When As1 Cu1 Zr4 [P4/mcc] is calculated with r²SCAN, the ρλ along the worst axis is 23.5 ×10⁻¹⁶ Ω m².

When C26H31NO3 [P1] is calculated with r2SCAN+rVV10, the stiffness matrix element C24 is -2.4 GPa, the stiffness matrix element C25 is -0.6 GPa, the stiffness matrix element C26 is 0.8 GPa, the stiffness matrix element C34 is 1.1 GPa, the stiffness matrix element C35 is 0.4 GPa and the stiffness matrix element C36 is 1.8 GPa.

When Ag1 F7 K3 [Cm] is calculated with r2SCAN+SOC, the μ_orb of Ag (spins ∥ [−0.48 0 1]) is 0.004 μB and the m_orb(Ag) for M ∥ b is 0.068 μB.

We ran r²SCAN on Ga1 Mn1 Pt1 V1 [F-43m] and found that its theoretical band gap is 0.00 eV.